DFT results

With HSE06, we obtain for Si on the N site paired with the O interstitial in β-silicon nitride in P63/m, #176 (charge 0, spin 1/2, on the N site with 3 Si at a mean 1.74 Å, about C1 symmetry, nucleus: N with 3 Si at 1.69 to 1.75 Å, 2.9 Å from the atom with the most spin) (remark: this charge is never the stable one) an isotropic ¹⁴N hyperfine coupling a of 9.79 MHz, an axial ¹⁴N hyperfine coupling b (A∥ = a + 2b) of 2.11 MHz, a quadrupole coupling eQVzz/h of ¹⁴N of -1.79 MHz, a field-gradient asymmetry η of 0.53, a net spin on the atom (in its Voronoi cell) of 0.047 electrons and a net s spin on the atom (in its PAW sphere) of 0.004 electrons.
Calculations on OH-bearing a-InGaZnO4 + 6.9 HCl(ads)/nm² in a rearranged geometry (A = 1.16 nm² per surface cell) with r2SCAN+rVV10 (remark: a rebuilt layer, which a real surface needn't reach; one patch of a glass that a learned potential made) yield a mean Bader charge before the modification (surface In bonded to 1 Cl of the added atoms) of 1.98 e, a mean Bader charge after the modification (surface In bonded to 1 Cl of the added atoms) of 1.95 e, a mean length of the intact back bonds to O before the modification (surface In bonded to 1 Cl of the added atoms) of 2.182 Å and a mean length of the intact back bonds to O after the modification (surface In bonded to 1 Cl of the added atoms) of 2.193 Å.
With r²SCAN, we obtain for interfacial Sn in the Mo(110)/Al2O3(0001) coincidence interface (alpha polymorph of Al2O3, Al-terminated) (most energetically favourable site, 1 impurity atom per 0.77 nm², cell matching 11:4, misorientation 7.1°, strain on Al2O3 2.4%/-3.9%) (remark: an idealized interface, with no sites tried inside the Al2O3) a shortest Sn-Mo distance from the solute of 2.80 Å, a shortest Sn-Al distance from the solute of 3.00 Å, a shortest Sn-O distance from the solute of 3.48 Å, a Bader charge of the Sn solute of -0.33 e and a Voronoi volume of the Sn solute of 19.5 Å³.
With HSE06 + transition-state theory with a kT/h prefactor, we obtain for a regular Si-O bond near the interface of HfO2/SiO2 on Si(001) (1.7 Å into the amorphous SiO2 from interface 1, the upper (001) face of Si against SiO2, total charge 0, reaction: among the atoms of Si-O + H2O, a step that breaks Hf-O and O-H and forms O-H and Si-O) (remark: one path at one site in one model; a more direct path may be much lower; an end point may not be fully relaxed; not checked against measurements) a log10 of the zero-point-corrected forward rate per second (at 125 °C) of -24.2, a log10 of the zero-point-corrected forward rate per second (at 400 °C) of -8.8, a log10 of the zero-point-corrected reverse rate per second (at 125 °C) of 6.1 and a log10 of the zero-point-corrected reverse rate per second (at 400 °C) of 9.1.
Calculations on a Zr atom (in C6H17N2OZr; bonded to 2 N and O, and to 2 O of the surface) of the adsorbed product of the step O-Zr(NEtMe)3* + H2O → O-Zr(NEtMe)2(OH)* + HNEtMe (earlier: Zr(NEtMe)4 binds at O-H and loses NEtMe as HNEtMe) on monoclinic ZrO2(-111) hydroxylated to 4.5 bridged OH groups/nm² (coverage = 0.75/nm2) with PBEsol ΔSCF on r2SCAN+rVV10 geometries (remark: its lab check passed, but had no case like this; the product may have lower forms; less sure for a transition metal in a compound) yield a core-level Zr 3d5/2 binding-energy shift (relative to the substrate's own line) of -0.47 eV.
With HISS, we obtain for interstitial H in amorphous In-Ga-Zn-O with an In:Ga:Zn atomic ratio of 2:1:3 (averaged over sites) (remark: a learned potential made the glass; not checked against measurements; some of its traps are shallow in r2SCAN, and may ionise in a larger cell) a transition level below conduction band (+1/-1) of -0.48 eV and a transition level below conduction band (+1/-1, after any downhill hop at each charge) of -0.47 eV.
Calculations on the elementary step SiCl3OC(CH3)(CHC(CH3)(O))* → SiCl2OC(CH3)(CHC(CH3)(O))* + Cl* over the Si-terminated NiSi2(111) slab with optB88-vdW//rev-vdW-DF2 (remark: the same calculation in rev-vdW-DF2 missed its lab check; a lower, chelated state may have been missed) yield an activation barrier from the adsorbed reactant of 0.95 eV.
With HSE06+rVV10 on r2SCAN+rVV10 geometries, we obtain for one Al atom on a free-standing h-BN monolayer with a four-atom vacancy (one B atom plus its three nearest neighbors removed) (remark: the same calculation in r2SCAN+rVV10 missed its lab check) a binding energy (at its deepest site, against the free atom, positive if bound) of 1.29 eV, an energy relative to the free atom (at the transition state for passing through) of 0.49 eV, an energy relative to an adatom on the pristine sheet (at its deepest site) of -0.97 eV and an energy relative to an adatom on the pristine sheet (at the transition state for passing through) of 0.81 eV.
With ωB97M-V/C-PCM//B3LYP-D4, we obtain for the aqueous cleavage of the Si-O bond of Si(OSiH3)2F-OSiH3 (a cluster model of SiO2) by water (helped by NH3) (3 further explicit waters, etchant at 1 mol/L, associative path) (remark: this method missed its lab check; the change with temperature is unreliable) a log10 of the Eyring rate per bond in s⁻¹ (80 °C, 1 mol/L of etchant) of 2.2.
Calculations on aqueous [Ti(C6H5O7)(OH)(H2O)2] (distorted octahedral, singlet, ligand bound by 1 alcohol O and 2 carboxyl O, protonated at carboxyl O; ligand, in any protonation state: citrate) with ωB97M-V/SMD//B3LYP-D4 with no outer waters yield a Wiberg bond order from Ti to the ligand's alcohol O of 0.98, a lowest Wiberg bond order from Ti to the ligand's carboxyl O of 0.44, a highest Wiberg bond order from Ti to the ligand's carboxyl O of 0.62, a Wiberg bond order from Ti to hydroxide of 1.10, a lowest Wiberg bond order from Ti to water of 0.30 and a highest Wiberg bond order from Ti to water of 0.33.
With PBEsol, we obtain for the tetragonal polymorph of HfO2 (P42/nmc) with titanium replacing 18.8% of the host cations (zero pressure, one Hf26Ti6O64 SQS) (remark: not checked against measurements; the tetragonal cell is distorted, and is tetragonal only on average) a shortest edge of the pseudocubic cell of 5.016 Å, a middle edge of the pseudocubic cell of 5.017 Å and a longest edge of the pseudocubic cell of 5.214 Å.
With r2SCAN+rVV10, we obtain for isolated Hf atom on defective free-standing ML 1H-WSe2 (one V_Se, upper Se sublayer) (where the adatom comes to rest after approaching the upper face) a Bader charge of Hf of 1.24 e, a Hirshfeld moment of Hf of 0.00 μB, a net spin moment of 0 μB and a shortest Hf-W distance of 2.70 Å.
With ωB97M-V//r2SCAN+rVV10 with a CCSD(T) cluster correction, we obtain for the reaction SiH2(g) + H* → SiH3* (insertion in a surface bond) at a surface Si atom on H-passivated Si(001)-(2×1) with +3.0% biaxial in-plane strain (lateral cell area of 2.51 nm²) (remark: not checked against measurements; a structure isn't fully relaxed) a reaction energy (from the separated reactants to the product) of -2.74 eV.
With CCSD(T) with measured sublimation enthalpies and rev-vdW-DF2's formation energy of the solid, we obtain for the reaction MoBr4(g) + 4/3 Si3H8(g) → MoSi2(s) + 2 SiBr2(g) + 16/3 H2(g) a reaction enthalpy at 298 K of -2.52 eV.
With HSE06 ΔSCF on r2SCAN geometries, we obtain for amorphous In-Ga-O with In:Ga = 1:1 (defect-free, melt-quenched sample 1) (remark: such values missed their lab check; a learned potential made the glass) a change in the mean binding-energy difference O 1s less In 3d (relative to crystalline In2O3) of 0.00 eV and a change in the mean binding-energy difference O 1s less Ga 2p (relative to crystalline β-Ga2O3) of -0.36 eV.
Calculations on vapor-phase PtBr2(CO)2 splitting into neutral PtBr2(CO) and CO fragments with B2GP-PLYP-D3(BJ)//ωB97X-D3(BJ) (remark: not checked against measurements) yield a bond dissociation energy at 0 K of 1.83 eV.
Calculations on Au migration by the interstitial mechanism in TiN in Fm-3m with optB86b-vdW on r2SCAN geometries (remark: not checked against measurements) yield a migration barrier (in all three dimensions) of 1.61 eV, a solution energy at the highest saddle (against bulk Au) of 13.55 eV, an energy of the true interstitial above the lowest form, where it takes a host atom's site of 1.37 eV and a migration barrier as a true interstitial, never resting on a host atom's site of 0.24 eV.
With rev-vdW-DF2, we obtain for *CH3CCHCCH3 → *CH3CCHCCH2 + *H on the Al/Sc-terminated Al3Sc(111) facet (remark: not checked against measurements) a reaction energy (each species adsorbed separately) of 0.43 eV.
With r2SCAN+rVV10, we obtain for the etch step (*O)3Si(SH) + HF(g) + H2O(g) → (*O)2SiF(SH) + *OH + H2O(g) (HF breaking the Si-O back bond, with H2O as the proton's relay) on SiO2(101) surface in the α-cristobalite phase with a silanol number of 4.9 OH/nm² (single silanols) (1.63 nm² slab model) a zero-point correction to the activation barrier (from the adsorbed state) of 0.02 eV, a zero-point correction to the transition-state energy (relative to the separated reactants) of 0.20 eV, a zero-point correction to the co-adsorption energy of both molecules before reaction of 0.18 eV and a zero-point correction to the reaction energy (from the separated reactants to the separated products) of 0.11 eV.
Calculations on the reaction Ti-O + H2O → Ti-OH + H-O of one molecule with one Ti-O bond in amorphous SrTiO3 (mean over 3 typical bonds) with PBE0-D3(BJ) on r2SCAN+rVV10 geometries (remark: the same calculation in r2SCAN+rVV10 missed its lab check on reaction energies; a learned potential made the glass; the search is unsure in glasses with a metal; at some sites the attacked bond doesn't fully break) yield a reaction energy (from the free gas and the empty glass, negative if favourable) of -0.17 eV.
Calculations on an Y atom occupying a La lattice site in hexagonal lanthanum oxide in P-3m1, #164 (charge-state-specific ground-state geometry) with HSE06 (remark: the supercell may bias an open shell's anisotropy; not checked against measurements) yield a transition level above the valence band top at a hydrostatic volume change of -1.5% (0/-1) of 5.174 eV, a transition level above the valence band top at a hydrostatic volume change of +1.5% (0/-1) of 5.093 eV, a transition level above the valence band top at -2% biaxial strain in the (001) plane (0/-1) of 5.234 eV, a transition level above the valence band top at +2% biaxial strain in the (001) plane (0/-1) of 4.927 eV, a transition level above the valence band top at -1% strain under uniaxial stress along [100] in the most favourable orientation (0/-1) of 5.109 eV and a transition level above the valence band top at +1% strain under uniaxial stress along [100] in the most favourable orientation (0/-1) of 5.097 eV.
Calculations on Ru2B3 in P63/mmc (averaged over orientations, single crystal with fully diffuse surfaces) with PBEsol + a Boltzmann size-effect model (remark: not checked against measurements; its bulk resistivity comes from a calculation that missed its lab check) yield a square-wire resistivity at 295 K (5 nm wide) of 37.8 μΩ cm, a square-wire resistivity at 295 K (10 nm wide) of 21.7 μΩ cm, a square-wire resistivity at 295 K (20 nm wide) of 13.5 μΩ cm and a square-wire resistivity at 295 K (50 nm wide) of 8.54 μΩ cm.
Calculations on an O atom (bonded to 1 In and 2 Zn at 1.89 to 2.02 Å) in a-In–Ga–Zn–O with cation ratio In:Ga:Zn = 4:2:3 (defect-free, melt-quenched sample 1) with r²SCAN (remark: such values missed their lab check; a learned potential made the glass) yield a quadrupole coupling C_Q of ¹⁷O of 4.73 MHz and a field-gradient asymmetry η of 0.15.
With HSE06-D3(BJ)//r2SCAN+rVV10, we obtain for the etch step (*NH)2(*O)SiF + HCl(g) → (*NH)(*O)SiClF + *NH2 (HCl breaking the Si-N back bond) on amorphous Si2N2O with 1.7 × 10¹⁴ NH2/cm², 3.4 × 10¹⁴ OH/cm² and 3.4 × 10¹⁴ NH/cm² (site: Si, initial bonds (Å): F 1.59, O 1.64, N 1.69, N 1.71, bond broken: 1.71 Å, cell area: 1.18 nm²) (remark: its edge-sharing tetrahedra may be unusually reactive; one patch of a glass that a learned potential made; one site of one small amorphous model; the surface is metastable, as it has a lower form) a calculated gap of the thin slab with its surface states (with the products adsorbed) of 5.20 eV.